DFT results

## NiTiSi2, (001) film, about 10 Å thick (on the ordered crystal's own axes)
PW91 results
mean density of states in a window of roughly ±0.2 eV centred on EF: 0.660 states/eV per atom

## TaGe2 (P6222), (0001) surface, 9.0 Å film
rev-vdW-DF2 results
mean density of states in a window of roughly ±0.2 eV centred on EF: 0.836 states/eV per atom

## zirconium(III) nitride (ZrN), (10-10) film, about 11 Å thick, with As for the outermost N
GGA-PBEsol results
mean density of states in a window of roughly ±0.2 eV centred on EF: 0.497 states/eV per atom

## Li2ZnGe (F-43m), (110) surface, 8.6 Å film
GGA-PBE results
mean density of states in a window of roughly ±0.2 eV centred on EF: 0.101 states/eV per atom